crystal & symmetry & theory & atomic volume [Å3/atom] \\
\hline
vanadium nickel gold carbide V4NiAuC2 & P-6m2, hexagonal & r2SCAN meta-GGA & 12 \\